Simulation summary

Calculations on the gas-phase reaction TiF2 → TiF + F with a collision-limit estimate on ωB97M-V//PBE0-D3(BJ) (remark: not checked against measurements) yield a log10 of an upper bound on the high-pressure rate constant in s⁻¹ (200 °C) of -51.9, a log10 of an upper bound on the high-pressure rate constant in s⁻¹ (300 °C) of -40.0 and a log10 of an upper bound on the high-pressure rate constant in s⁻¹ (400 °C) of -31.7.
Calculations on the reaction Mo(NtBu)2(NMe2)2 → Mo(NtBu)2(NMe2)* + NMe2* (Mo(NtBu)2(NMe2)2 = bis(tert-butylimido)bis(dimethylamido)molybdenum) at a full inhibitor layer of (dimethylamino)trimethylsilane (bound by SiMe3(NMe2) → SiC5H14N* + ½ H2; 2.0 per nm²) on clean W(110) (1.48 nm² slab cell, gas phase at 10 Pa) with transition-state theory on rev-vdW-DF2//r2SCAN+rVV10 (remark: not checked against measurements; a product has no bond to the surface, and might desorb; an unconfirmed saddle; its electronic state is in doubt; the inhibitors move aside, over an unknown barrier; with estimated vibrations) yield a log10 of the net rate per site in s⁻¹, ignoring competing reactions (150 °C) of -30.8, a log10 of the net rate per site in s⁻¹, ignoring competing reactions (250 °C) of -26.2 and a log10 of the net rate per site in s⁻¹, ignoring competing reactions (350 °C) of -23.2.
Calculations on an O atom (bonded to 3 Ga; 3.75 Å from the defect) at interstitial H (charge -1; as a hydroxyl; nearest metals Zn at 2.4 Å, In at 2.6 Å, In at 3.0 Å, Ga at 3.2 Å and Ga at 3.2 Å) in reduced-density amorphous InGaZnO4 (ρ = 5.24 g cm⁻³) with LAK on r2SCAN geometries (remark: such values missed their lab check; a learned potential made the glass; metals trap two of the electrons, and in HSE06 such forms are almost never as stable as charge +1; includes a lasting rearrangement of the glass) yield a quadrupole coupling C_Q of ¹⁷O of 6.15 MHz.
Calculations on [Fe(NO3)(H2O)5]²⁺(aq) (pentagonal bipyramidal, sextet, ligand bound by 2 O; ligand, in any protonation state: nitrate) with ωB97M-V/SMD//B3LYP-D4 with no outer waters yield an intrinsic atomic orbital charge on Fe of 1.95 e, an intrinsic atomic orbital charge on the NO3 ligand of -0.68 e, a mean intrinsic atomic orbital charge per water ligand of 0.15 e, an intrinsic atomic orbital charge on the most positive H of 0.457 e and a spin population on Fe of 4.36.